DFT results

## PtMoTiTa (I4/mmm, tetragonal)
HSE06 results
formation enthalpy: -0.60 eV/atom

## TiZn2Ag4GeSe8 (C2, monoclinic)
PBEsol results
formation enthalpy: -0.40 eV/atom

## Hf3N (P6322)
HSE06 results
remark: doubtful: it includes the strain energy of another functional's geometry
formation enthalpy: -1.01 eV/atom

## chalcopyrite zinc germanium dinitride
PBEsol results
remark: doubtful: two programs disagree under PBEsol
formation enthalpy: -0.34 eV/atom

## AlTaTi (P6_3/mmc, hexagonal)
r²SCAN+rVV10 results
formation enthalpy: -0.35 eV/atom

## Ti2CAs (P6_3/mmc, hexagonal)
AM05 results
formation enthalpy: -0.98 eV/atom

## BiSrF5 (C2/c, monoclinic)
PBEsol results
formation enthalpy: -3.07 eV/atom

## Al6Pt2CaSr (Amm2, orthorhombic)
HSE06 results
formation enthalpy: -0.74 eV/atom